YMg₂ (Cmcm) / r2SCAN meta-GGA (remark: the magnetic order is undecided) / magnetic moment per atom: 0.07 μ_B/atom
(021) Pt₅Sb₃ surface (Pbam) / r2SCAN meta-GGA / work function: 4.60 eV